{"compound": "NaRuF₆", "space_group": "R3̄", "system": "+0.5% biaxial strain in the (0001) plane", "method": "r2SCAN+rVV10", "net magnetization [Bohr magnetons per atom]": 0.38}
{"compound": "K₂ThBr₆", "space_group": "P3̄1m", "method": "RS-DDH", "calculated electronic band gap [eV]": 7.21}
{"compound": "NbMoS₃Se", "space_group": "P3m1", "method": "r2SCAN+D3(BJ)", "formation energy per atom [eV per atom]": -1.09}
{"compound": "MnCoAl", "space_group": "P4/nmm", "method": "rMS-RPBEl", "formation energy per atom [eV per atom]": -0.23}